{"compound": "Ta₂Nb₂Mo₃Pt", "space_group": "Pmmm, #47", "method": "MACE-MPA-0 (machine-learned potential)", "bulk modulus [GPa]": 248}
{"compound": "Rb2In2PbSn", "space_group": "P4mm", "system": "+1.8% shear strain between [001] and [110]", "method": "DFT-HSE06", "energy relative to the unstrained cell [meV/atom]": 0.253, "shear stress [GPa]": 0.122}